First-principles data

Cr5Ir (space group #123) | DFT-r2SCAN | bulk modulus B: 125 GPa